{"formula": "MgTiO3", "sg": "P-1", "case": "(100) surface, 10.0 Å film", "xc": "HSE06", "mean distance to the nearest neighbour [Å]": 1.827, "distance between the film's outermost nuclei [Å]": 8.634, "shortest distance between two atoms [Å]": 1.738}